Simulation summary

| Crystal | Case | Functional | Remark | Enthalpy at 298 K relative to the separated reactants [kJ/mol] |
|---|---|---|---|---|
| reactant complex of the gas-phase abstraction TiCpCl3 + CH3 → TiCpCl2 + CH3Cl | doublet | PW6B95-D3(BJ)//ωB97X-D3(BJ) | not checked against measurements | -6.9 |
| InCl$_3$···SiH$_3$N(CH$_3$)$_2$ reactant complex on the gas-phase ligand-exchange pathway to In(N(CH$_3$)$_2$)Cl$_2$ + SiH$_3$Cl | singlet | r2SCAN-D4//ωB97X-D3(BJ) | not checked against measurements | -119.8 |